Calculated properties

WC run on CaTi2O5 (space group Pmmn) finished: volume = 12.6 Å³ per atom
GGA-PBEsol run on TiTa2Nb3 (space group P4/mmm), uniaxial strain ε = -1.5% along [110] finished: volume = 17.3 Å³ per atom
r²SCAN run on HfPd2Cu (space group P4/mmm) finished: density of states within about 0.2 eV of the Fermi level = 0.803 states/eV per atom, mean Fermi velocity = 2.918 10⁵ m/s
PET-OMAD-S (machine-learned potential) run on ZrAl2B6 (space group R-3m) finished: transverse speed of sound in a polycrystal = 5.776 km/s, elastic Debye temperature = 907.0 K
GGA-PBEsol run on WMoSi2C4 (space group P3m1) finished: formation energy = 0.19 eV per atom
LDA run on Co4CdInGe4 (space group C2/m) (remark: doubtful: it includes the strain energy of another functional's geometry) finished: formation energy = -0.11 eV per atom
BEEF-vdW run on TaCu3 (space group P4/mmm) finished: volume = 13.9 Å³ per atom
TM run on Fe4Co2Al3Si3 (space group Imm2) finished: density of states within about 0.4 eV of the Fermi level = 0.265 states/eV per atom
TM run on Sn3S2Se2Te2 (space group P3m1) (remark: doubtful: it includes the strain energy of another functional's geometry) finished: formation energy = -0.35 eV per atom
GAM run on ZrNbZn6 (space group P4/mmm) finished: density of states within about 0.2 eV of the Fermi level = 0.542 states/eV per atom
rVV10 run on VSTe (space group P3m1) finished: elastic constant C13 = 14.33 GPa, elastic constant C33 = 42.14 GPa, elastic constant C44 = 6.55 GPa, largest spin moment on one atom = 1.142 μB, Poisson's ratio (Hill average) = 0.333
GW (G0W0 from r2SCAN) run on Hf2ZrSe4S2 (space group Cm) finished: calculated band gap = 1.43 eV
HSE run on Y2MgAl (space group P4/mmm) (remark: without LO-TO splitting) finished: highest zone-center phonon frequency = 236 cm⁻¹
r²SCAN run on CuNiSi4 (space group R-3m) finished: density = 4.687 g/cm³, mean distance to the nearest neighbour = 2.357 Å, lattice constant a = 3.891 Å, lattice constant c = 19.01 Å, mean distance from the Si site to its first shell of neighbours = 2.528 Å
LAK run on WMoVCrC2 (space group P4mm) finished: formation energy = 0.04 eV per atom
r²SCAN run on VMoGe4 (space group C2/m) finished: density of states within about 0.2 eV of the Fermi level = 0.382 states/eV per atom, Drude plasma energy (mean over directions) = 3.545 eV, resistivity times mean free path, ρλ (mean over directions) = 17.56 10⁻¹⁶ Ω m²
GGA-PBEsol run on Hf3Nb5Ru4 (space group I4/mmm), +2% uniaxial strain along [001], other dimensions held (remark: without LO-TO splitting) finished: highest zone-center phonon frequency = 224 cm⁻¹
r²SCAN run on Li2InAlSe2S2 (space group C2) finished: lowest optical phonon at the zone centre (negative if imaginary) = 82.37 cm⁻¹
r²SCAN run on MgCdO2 (space group R3m), under an applied pressure of 4 GPa finished: lowest optical phonon at the zone centre (negative if imaginary) = 78.97 cm⁻¹
LDA run on Pd2ZnAl (space group P4/mmm) finished: density of states within about 0.2 eV of the Fermi level = 0.367 states/eV per atom, mean Fermi velocity = 8.066 10⁵ m/s
MACE-MPA-0 (machine-learned potential) run on AgZnGaSe3 (space group Cm) (remark: without LO-TO splitting) finished: highest zone-center phonon frequency = 240 cm⁻¹
WC run on LaSc5Al4 (space group P4/mmm) (remark: doubtful: it includes the strain energy of another functional's geometry) finished: formation energy = -0.37 eV per atom
MACE-MPA-0 (machine-learned potential) run on Y3LuB4 (space group Cm), (001)-plane biaxial strain: +1.6% finished: volume = 18.6 Å³ per atom
GGA-PBEsol run on Li2YScSeS3 (space group Pm) finished: static dielectric constant = 20.3
GGA-PBEsol run on NiTeSe4 (space group P-1), at the lattice parameters of PtTeSe4 finished: density of states within about 0.2 eV of the Fermi level = 0.510 states/eV per atom
r²SCAN run on Y4Pd3PtBi4 (space group P-43m) finished: lowest optical phonon at the zone centre (negative if imaginary) = 76.08 cm⁻¹
HSE run on MoCrN (space group P4/nmm), at the lattice parameters of NbCrN finished: lowest optical phonon at the zone centre (negative if imaginary) = 85.94 cm⁻¹
GGA-PBEsol run on InZr6Al (space group P4/mmm) finished: formation energy = -0.31 eV per atom
HSE run on MgSc2Pd3 (space group P4/mmm), uniaxial strain ε = +3.6% along [110] (remark: doubtful) finished: density of states within about 0.2 eV of the Fermi level = 0.417 states/eV per atom
SevenNet-0 (machine-learned potential) run on Co2FeAl (space group Fm-3m) finished: volume = 11.6 Å³ per atom
r²SCAN run on LiInO2 (space group R-3m) finished: mean electron effective mass = 0.36 electron masses
r²SCAN run on TlCoCl3 (space group P63/mmc), -2.4% biaxial strain in the (10-10) plane finished: net magnetic moment = 0.60 μB per atom